First-principles data

At the PBE+D3 level, Ga3Al5Sb3As5 [Cm] (remark: doubtful: it includes the strain energy of another functional's geometry) shows a mixing enthalpy with respect to Cm Ga3Al5Sb8 and Cm Ga3Al5As8 of 30.00 meV atom⁻¹.
According to GGA-PBEsol, Ga3Al5Sb2As6 [No. 8] (remark: doubtful: it includes the strain energy of another functional's geometry) has a mixing enthalpy with respect to Cm Ga3Al5Sb8 and Cm Ga3Al5As8 of 14.12 meV atom⁻¹.